With PBEsol, we obtain for the band of the antisymmetric deformation of SiH3 bonded to Si (2 modes per cell) at the reacting site after the step Si2H6(g) → Si2H5* + H* (at two bonded surface atoms (bare Ge and bare Ge)) on Si(110) slab with H atoms on the remaining surface sites (cell area 1.3 nm²) (remark: not checked against measurements; the product may have lower forms; rough, from few k-points) an absolute IR intensity A per cell (E ∥ surface, both directions summed) of 65 km/mol.

With PBEsol, we obtain for the band of the Si-O stretch of OH bonded to Si (mixed with the bend of OH bonded to Si; motion of the slab's own bonds; the higher in wavenumber of 2 such; one mode per cell) at the reacting site after the step O-H* + O-HfCl3* → (O)2HfCl2* + HCl (earlier: HfCl4 binds at O-H and loses Cl as HCl) on amorphous SiO2 slab bearing 4.1 OH per square nanometer of surface (cell area 1.5 nm²) (remark: not checked against measurements; one small patch, and a learned potential made the glass; the product may have lower forms) an IR intensity per cell with the field normal to the surface of 32 km/mol.